Calculated properties

Calculations on Cu₅Ba₆O₁₅ (R32, No. 155) with TASK yield a DOS near E_F (about ±0.4 eV) of 0.468 states/eV per atom, a near-E_F spin polarization of 60.07 % and a maximum spin magnetic moment on a single atom of 0.775 μ_B.
With PBEsol, we obtain for Ba₃GeSe₄ (P4/mmm, No. 123) a mean atomic volume of 32.3 Å³/atom.